Calculated properties

| compound | symmetry | case | method | remark | result |
|---|---|---|---|---|---|
| YFe2GeP | I4mm | +1.2% uniaxial strain along [110] | AM05 | - | density of states within about 0.2 eV of the Fermi level 0.549 states/eV per atom |
| VMnCoPt | Pmmm | - | BLYP | doubtful | density of states within about 0.2 eV of the Fermi level 1.037 states/eV per atom; mean Fermi velocity 2.562 10⁵ m/s; spin polarisation near the Fermi level -58.88 %; largest spin moment on one atom 3.013 μB |
| Ti3Ni2Zn | P4/mmm | - | DFT-PBEsol | - | density of states within about 0.2 eV of the Fermi level 1.305 states/eV per atom |
| Sr₃Zn₂Sn₂ | Immm | -1.5% biaxial strain in the (001) plane | BEEF-vdW | - | density of states within about 0.2 eV of the Fermi level 0.579 states/eV per atom; energy relative to the unstrained cell 3.384 meV/atom; mean in-plane stress, positive in tension -1.004 GPa |
| Cr2PdTe6 | P-31m | at 4 GPa | DFT (LDA) | - | density of states within about 0.2 eV of the Fermi level 0.429 states/eV per atom; spin polarisation near the Fermi level 39.03 %; largest spin moment on one atom 2.507 μB |
| Au3Cu | P63/mmc | - | rMS-RPBEl | - | density of states within about 0.2 eV of the Fermi level 0.274 states/eV per atom; energy relative to the Pm-3m structure 8.30 meV/atom |
| Zr₃W | Immm | - | MN15-L | - | density of states within about 0.2 eV of the Fermi level 1.032 states/eV per atom; mean Fermi velocity 3.835 10⁵ m/s |
| In₅N₂Sb₃ | Imm2 | +0.8% uniaxial strain along [010] | DFT-r2SCAN | - | density of states within about 0.2 eV of the Fermi level 0.236 states/eV per atom; energy relative to the unstrained cell 0.357 meV/atom; uniaxial stress, positive in tension 0.732 GPa |
| TaMo₃ | Immm | - | DFT-HSE06 | - | density of states within about 0.2 eV of the Fermi level 0.347 states/eV per atom |
| Na2CuSbS4 | Amm2 | +3% biaxial strain in the (001) plane | DFT-r2SCAN | doubtful | density of states within about 0.2 eV of the Fermi level 0.672 states/eV per atom; energy relative to the unstrained cell 5.101 meV/atom |
| HfPdCu | I4mm | -1.5% biaxial strain in the (110) plane | r²SCAN+D3(BJ)-ATM | - | density of states within about 0.2 eV of the Fermi level 0.353 states/eV per atom; mean Fermi velocity 5.406 10⁵ m/s; energy relative to the unstrained cell 8.771 meV/atom; mean in-plane stress, positive in tension -6.091 GPa |
| FeGeOS | P4/nmm | - | PBEsol+SOC | - | density of states within about 0.2 eV of the Fermi level 0.568 states/eV per atom; largest spin moment on one atom 3.218 μB; largest orbital moment on one atom, in size 0.068 μB |